First-principles data

r2SCAN meta-GGA run on HfTe3O8 [Ia-3] finished: energy separation between the two highest valence bands = 0.00 eV
r2SCAN meta-GGA run on GaInMg3O6 [No. 160] finished: pressure derivative of the band gap = 27.3 meV/GPa, calculated volume deformation potential of the band gap aV = -4.09 eV, calculated hydrostatic deformation potential of the lowest direct gap (dE/d ln V) = -3.72 eV, B = 150 GPa